Simulation summary

Formula & Method & Remark & Result \\
\hline
melt-quenched amorphous lead bismuth tellurium oxide (Pb$_{0.5}$Bi$_{0.05}$Te$_{0.45}$O$_{1.475}$) & r²SCAN+rVV10 & a learned potential made the glass & density 7.011 g/cm³; Young's modulus 28.7 GPa; mean coordination of the cations 4.44; mean bond length 2.255 Å; formation energy -1.22 eV/atom \\
amorphous Ta57Ti28W15 oxide & r²SCAN with HSE06's shift & a learned potential made the glass & calculated Tauc gap 4.25 eV; refractive index at 633 nm 2.127 \\
amorphous Ge37As6Se57 & DFT-r2SCAN & a learned potential made the glass & static dielectric constant 12.2 \\
melt-quenched amorphous tantalum bismuth titanium oxide (Ta$_{0.5}$Bi$_{0.39}$Ti$_{0.11}$O$_{2.055}$) & r²SCAN with HSE06's shift & a learned potential made the glass & calculated Tauc gap 4.04 eV; refractive index at 633 nm 2.280 \\
melt-quenched amorphous S-Ge-Sb (43 at.% Ge and 7 at.% Sb, balance S) & r²SCAN with HSE06's shift & a learned potential made the glass & refractive index at 1550 nm 3.211 \\
melt-quenched amorphous Se-S-As (20 at.% S and 17 at.% As, balance Se) & r²SCAN+rVV10 & a learned potential made the glass & density 3.883 g/cm³; Young's modulus 12.9 GPa; mean coordination 2.17; mean bond length 2.335 Å; formation energy 0.0418 eV/atom \\
melt-quenched amorphous bismuth lead oxide (Bi$_{0.56}$Pb$_{0.44}$O$_{1.28}$) & r²SCAN with HSE06's shift & a learned potential made the glass & calculated Tauc gap 2.89 eV; refractive index at 633 nm 2.287 \\
melt-quenched amorphous Te-S-Ge (30 at.% S and 23 at.% Ge, balance Te) & r²SCAN+rVV10 & a learned potential made the glass & density 4.474 g/cm³; Young's modulus 19.5 GPa; mean coordination 2.50; mean bond length 2.484 Å; formation energy -0.0852 eV/atom \\
melt-quenched amorphous silicon potassium phosphorus oxide (Si$_{0.55}$K$_{0.3}$P$_{0.15}$O$_{1.625}$) & r²SCAN with HSE06's shift & a learned potential made the glass & calculated Tauc gap 6.51 eV; refractive index at 633 nm 1.477 \\
melt-quenched amorphous silicon titanium barium lanthanum oxide (Si$_{0.53}$Ti$_{0.2}$Ba$_{0.15}$La$_{0.12}$O$_{1.79}$) & r²SCAN+rVV10 & a learned potential made the glass & density 3.716 g/cm³; Young's modulus 67.0 GPa; mean coordination of the cations 5.15; mean bond length 2.093 Å; formation energy -3.22 eV/atom \\
melt-quenched amorphous silicon aluminum titanium oxide (Si$_{0.505}$Al$_{0.405}$Ti$_{0.09}$O$_{1.798}$) & DFT-HSE06 & a learned potential made the glass & calculated gap with tail states 4.28 eV \\
melt-quenched amorphous Ge-S-Te (38 at.% S and 20 at.% Te, balance Ge) & r²SCAN with HSE06's shift & a learned potential made the glass; this method failed a lab check: Tauc gap, between like materials & calculated Tauc gap 0.969 eV \\
melt-quenched amorphous (Si$_{0.85}$Ge$_{0.15}$)O$_{2}$ & r²SCAN with HSE06's shift & a learned potential made the glass & calculated Tauc gap 6.30 eV; refractive index at 633 nm 1.491 \\
amorphous Fe75Co13B7P5 & DFT-r2SCAN & a learned potential made the glass & density 7.534 g/cm³; mean coordination 12.4; mean bond length 2.536 Å; formation energy 0.0261 eV/atom \\
melt-quenched amorphous Si$_{21}$B$_{17.2}$O$_{49.4}$N$_{12.3}$ & r²SCAN with HSE06's shift & a learned potential made the glass & calculated Tauc gap 6.17 eV; refractive index at 633 nm 1.534 \\
melt-quenched amorphous Si$_{28.1}$Zr$_{9.4}$O$_{37.5}$N$_{25}$ & r²SCAN with HSE06's shift & a learned potential made the glass & calculated Tauc gap 4.05 eV; refractive index at 633 nm 1.910 \\
melt-quenched amorphous Si-B-O (cation ratio Si:B = 90:10) & DFT-r2SCAN & a learned potential made the glass & static dielectric constant 3.63 \\
melt-quenched amorphous Ge-Se-As-S (30 at.% Se, 22 at.% As and 11 at.% S, balance Ge) & r²SCAN with HSE06's shift & a learned potential made the glass; this method failed a lab check: Tauc gap, between like materials & calculated Tauc gap 1.09 eV \\
melt-quenched amorphous aluminum silicon yttrium oxide (Al$_{0.61}$Si$_{0.22}$Y$_{0.17}$O$_{1.61}$) & r²SCAN with HSE06's shift & a learned potential made the glass & calculated Tauc gap 6.09 eV; refractive index at 633 nm 1.682 \\
melt-quenched amorphous zinc indium germanium oxide (Zn$_{0.54}$In$_{0.26}$Ge$_{0.2}$O$_{1.33}$) & r²SCAN+rVV10 & a learned potential made the glass & density 5.603 g/cm³; Young's modulus 87.2 GPa; mean coordination of the cations 4.59; mean bond length 2.001 Å; formation energy -1.67 eV/atom \\
melt-quenched amorphous lanthanum silicon oxide (La$_{0.61}$Si$_{0.39}$O$_{1.695}$) & DFT-r2SCAN & a learned potential made the glass & formation energy -3.442 eV/atom \\
melt-quenched amorphous Si$_{16.1}$Y$_{12.5}$Al$_{10.6}$O$_{48.6}$N$_{12.2}$ & r²SCAN+rVV10 & a learned potential made the glass & density 3.696 g/cm³; Young's modulus 120 GPa; mean coordination of the cations 4.91; mean bond length 1.989 Å; formation energy -2.93 eV/atom \\
amorphous W60B40 & DFT-r2SCAN & a learned potential made the glass & density 15.72 g/cm³; mean coordination 11.4; mean bond length 2.585 Å; formation energy 0.0279 eV/atom \\
amorphous C95Si5 at 2.720 g/cm³ & r²SCAN+rVV10 & a learned potential made the glass & Young's modulus 415 GPa; mean coordination 3.40; mean bond length 1.532 Å; formation energy 0.601 eV/atom; pressure 3.7 GPa \\